Calculations on neutral interstitial S (Sᵢ) in monoclinic LaScNiS₃ (No. 11) (supercell size: 24 atoms, reference: pure elements) with PBEsol yield an E_form of 0.36 eV.
Calculations on neutral interstitial Sn (Snᵢ) in monoclinic NbSnPt₂S₈ (No. 12) (supercell size: 24 atoms, reference: pure elements) with TM (remark: doubtful: it includes the strain energy of another functional's geometry) yield an E_form of 0.91 eV.
Calculations on the neutral N interstitial (Nᵢ) in cubic Ag₄BiSb (No. 216) (supercell size: 24 atoms, reference: pure elements) with HSE06 (remark: doubtful: it includes the strain energy of another functional's geometry) yield an E_form of 2.62 eV.
With SevenNet-l3i5 (machine-learned potential), we obtain for neutral interstitial Nb (Nbᵢ) in monoclinic PdNb₂Se₆ (No. 12) (supercell size: 27 atoms, reference: pure elements) (remark: doubtful: it includes the strain energy of another functional's geometry) an E_form of 0.09 eV.
Calculations on the neutral N interstitial (Nᵢ) in tetragonal Pt₅TlP (No. 123) (supercell size: 28 atoms, reference: pure elements) with r2SCAN+rVV10 (remark: doubtful: it includes the strain energy of another functional's geometry) yield an E_form of 2.56 eV.
With r2SCAN, we obtain for a neutral Sc vacancy (V_Sc) (next to 1 Ni, 6 Sc and 7 Zn) in orthorhombic Sc₆NiZn₅ (No. 65) (supercell size: 36 atoms, reference: pure elements) an E_form of 2.37 eV.
Calculations on a neutral C interstitial in GdAuCu4 (F-43m) (24-atom cell, from the pure elements) with HSE06 (remark: doubtful: it includes the strain energy of another functional's geometry) yield an E_form of 3.30 eV.
With PET-OMat-S (machine-learned potential), we obtain for a neutral N vacancy (next to 3 Hf and 3 Mo) in HfMoN2 (P-6m2) (32-atom cell, from the pure elements) an E_form of 1.59 eV.
Calculations on a neutral Pb vacancy (site 2 of 2) in Pb4GeTe5 (C2/m) (30-atom cell, from the pure elements) with PET-MAD-S 1.6 (machine-learned potential) yield an E_form of 0.83 eV.
Calculations on a neutral O interstitial in Ta15Ru (Pm-3m) (32-atom cell, Ru-rich) with TM (remark: doubtful: it includes the strain energy of another functional's geometry) yield an E_form of -3.75 eV.
Calculations on a neutral W-on-Cu antisite (W_Cu) (14-fold site) in orthorhombic WRuCu₂Al₆ (No. 38) (supercell size: 30 atoms, reference: pure elements) with PET-MAD-S 1.6 (machine-learned potential) yield an E_form of 0.84 eV.
Calculations on a neutral Si-on-Co antisite (Si_Co) (5-fold site) in monoclinic Zr₂Co₃Si₅ (No. 15) (supercell size: 40 atoms, reference: pure elements) with SevenNet-l3i5 (machine-learned potential) yield an E_form of 2.12 eV.
Calculations on a neutral O interstitial in Ca2Au4AgAl3 (P-4m2) (30-atom cell, from the pure elements) with BEEF-vdW (remark: doubtful: it includes the strain energy of another functional's geometry) yield an E_form of -3.51 eV.
With HSE06, we obtain for a neutral As vacancy (V_As) in tetragonal Pd₅AuAs (No. 123) (supercell size: 28 atoms, reference: pure elements) (remark: doubtful: it includes the strain energy of another functional's geometry) an E_form of 3.39 eV.
With r2SCAN+rVV10, we obtain for a neutral Si-on-B antisite (Si_B) in tetragonal LaMn₂BSi₂ (No. 123) (supercell size: 24 atoms, reference: pure elements) (remark: doubtful) an E_form of 1.38 eV.
Calculations on a neutral Al-on-La antisite (Al_La) in tetragonal La₂Au₃GaAl₄ (No. 115) (supercell size: 30 atoms, reference: pure elements) with r2SCAN yield an E_form of 3.85 eV.
With LDA, we obtain for a neutral Ba-on-Al antisite (Ba_Al) in cubic BaMnAl₃ (No. 221) (supercell size: 40 atoms, reference: pure elements) (remark: doubtful: it includes the strain energy of another functional's geometry) an E_form of 1.81 eV.
With MACE-MPA-0 (machine-learned potential), we obtain for a neutral O vacancy (V_O) (site 3 of 4) in monoclinic ordered Hf₀.₅Ti₀.₅GeO₄ (No. 3) (supercell size: 24 atoms, reference: pure elements) an E_form of 3.57 eV.
With PBEsol, we obtain for a neutral Ca vacancy (next to 5 Ag, 6 Ca and 3 Rh) in Ca4RhAg3 (R-3m) (32-atom cell, from the pure elements) (remark: doubtful) an E_form of 1.44 eV.
Calculations on a neutral Ga-on-Sb antisite in GaGeSb (R-3m) (24-atom cell, from the pure elements) with r2SCAN+SOC (remark: doubtful: it includes the strain energy of another functional's geometry) yield an E_form of 0.93 eV.
With HSE06, we obtain for a neutral In vacancy (V_In) (site 1 of 4) in monoclinic In₇As₂Sb₅ (No. 12) (supercell size: 42 atoms, reference: pure elements) (remark: doubtful: it includes the strain energy of another functional's geometry) an E_form of 0.13 eV.
Calculations on a neutral Ge-on-As antisite (Ge_As) in trigonal Hf₆GeAs₂ (No. 157) (supercell size: 27 atoms, reference: pure elements) with PBEsol yield an E_form of 0.26 eV.
With MACE-MPA-0 (machine-learned potential), we obtain for a neutral In vacancy (V_In) (next to 4 As) in orthorhombic ordered In₀.₇₅Ga₀.₂₅As₀.₇₅Sb₀.₂₅ (No. 38) (supercell size: 32 atoms, reference: pure elements) an E_form of 1.74 eV.
With r2SCAN+SOC, we obtain for a neutral Ga vacancy (V_Ga) in tetragonal WNi₆Ga (No. 123) (supercell size: 32 atoms, reference: pure elements) an E_form of 2.10 eV.
With MACE-MPA-0+D3(BJ) (machine-learned potential), we obtain for a neutral Te-on-Se antisite in Al2TeSe4 (I4/m) (28-atom cell, from the pure elements) an E_form of 0.70 eV.
With PET-MAD-S 1.6 (machine-learned potential), we obtain for a neutral Pd vacancy (V_Pd) (site 1 of 4) in triclinic Pd₅Bi₂ (No. 2) (28-atom host supercell, Bi-rich regime) an E_form of 0.20 eV.
Calculations on a neutral As vacancy (V_As) in hexagonal Ga₃P₂As (No. 186) (supercell size: 36 atoms, reference: pure elements) with HSE06 (remark: doubtful: it includes the strain energy of another functional's geometry) yield an E_form of 3.64 eV.
Calculations on a neutral Rb-on-La antisite (Rb_La) in monoclinic Rb₂LaBiSe₄ (No. 10) (supercell size: 32 atoms, reference: pure elements) with HSE06 (remark: doubtful: it includes the strain energy of another functional's geometry) yield an E_form of 6.59 eV.
With BEEF-vdW, we obtain for neutral interstitial Zn (Znᵢ) in trigonal CdZn₅Te₆ (No. 156) (supercell size: 36 atoms, reference: pure elements) (remark: doubtful: it includes the strain energy of another functional's geometry) an E_form of 1.88 eV.
Calculations on neutral interstitial Ag (Agᵢ) in tetragonal Rb₂PdAgF₆ (No. 139) (supercell size: 30 atoms, reference: pure elements) with HSE06 (remark: doubtful: it includes the strain energy of another functional's geometry) yield an E_form of 0.68 eV.
Calculations on a neutral Ag-on-Cu antisite (Ag_Cu) in monoclinic FeAg₂CuO₄ (No. 10) (supercell size: 32 atoms, reference: pure elements) with r2SCAN (remark: doubtful) yield an E_form of 1.91 eV.
With HSE06, we obtain for a neutral As-on-P antisite (As_P) in orthorhombic Rb₂AsP₂ (No. 69) (supercell size: 50 atoms, reference: pure elements) (remark: doubtful: it includes the strain energy of another functional's geometry) an E_form of 0.02 eV.